Simulation summary

| crystal | symmetry | case | functional | remark | total-energy difference E − E_Pbcn [meV atom⁻¹] |
|---|---|---|---|---|---|
| CSe2 | P4_2/mnm, no. 136 | P41212 starting geometry | GAM | doubtful: it includes the strain energy of another functional's geometry | -2.57 |
| tetragonal rutile SnO2 | - | - | DFT (PBEsol) | - | -14.59 |
| anatase TiO2 | - | - | HSE03 | doubtful: it includes the strain energy of another functional's geometry | -28.20 |